First-principles data

Compound; Symmetry; Method; Result
H2 Na2 S1 Se1; Pmc2_1; r2SCAN; magnetization M 0.00 μB per atom
ZnNi(CN)4; I-4m2; r2SCAN; magnetization M 0.00 μB per atom
C2 Cd1 O6 Pb1; R-3; r2SCAN; "D_calc 5.59 g cm⁻³; energy above the convex hull of competing phases 16 meV per atom; cohesive energy 5.10 eV atom⁻¹"
sulvanite-type copper tantalum selenide; -; r2SCAN; "electronic contribution to the dielectric constant 6.58; lowest Γ-point optical vibrational wavenumber 75 cm⁻¹; wavenumber of the highest vibrational mode at the Brillouin zone center with TO–LO splitting 284 cm⁻¹; reciprocal effective permittivity for polarons (1/ε∞ − 1/ε0) 0.0057"